Calculated properties

With r²SCAN+rVV10, we obtain for CrNpSe4 (chromium neptunium selenide) in P2/m a monolayer electron affinity χ of 5.56 eV and a relaxation strain of the exfoliated layer of 0.0 %.